Simulation summary

With DFT-HSE06, we obtain for CaTi4(PO4)6 [R-3] a calculated band-gap energy of 4.64 eV.
With DFT-HSE06, we obtain for B2AsP [P-42c] a calculated band-gap energy of 1.83 eV.